First-principles data

MgO (P63/m) by DFT-LDA -> theoretical smallest direct gap 3.365 eV; vs experiment: MgO (Fm-3m): band gap = 7.7 eV (approximate)
K2NaH2F (Cm), -1.2% biaxial strain in the (001) plane by r2SCAN+D3(BJ) -> theoretical smallest direct gap 4.043 eV
Mg$_{5}$S$_{4}$Te (I$\bar{4}$m2) by r2SCAN+D3(BJ) -> theoretical smallest direct gap 2.595 eV
MgCd$_{3}$Se$_{4}$ (P3m1) by evGW0@r2SCAN -> theoretical smallest direct gap 2.060 eV
CdSiCl$_{6}$ (R$\bar{3}$) by GW (G0W0 from r2SCAN) -> theoretical smallest direct gap 4.772 eV
HfSnS4 (P3m1) by SCAN0 -> theoretical smallest direct gap 3.600 eV
GaAl$_{2}$P$_{2}$Sb (Imm2) by DFT-LDA -> theoretical smallest direct gap 0.736 eV
WMoSe$_{3}$Te (P3m1) by HISS -> theoretical smallest direct gap 1.018 eV
Rb$_{2}$K$_{2}$CdP$_{2}$ (R$\bar{3}$m) by DFT (PBEsol) -> theoretical smallest direct gap 0.934 eV
BaCaAs$_{2}$ (P$\bar{6}$m2) by hybrid DFT (HSE06) -> theoretical smallest direct gap 1.116 eV
GaAsO$_{4}$ (I$\bar{4}$) by hybrid DFT (HSE06) -> theoretical smallest direct gap 5.793 eV
Ba$_{2}$BeN$_{2}$ (I4/mmm), -1.5% uniaxial strain along [100] by DFT (PBEsol) -> theoretical smallest direct gap 0.760 eV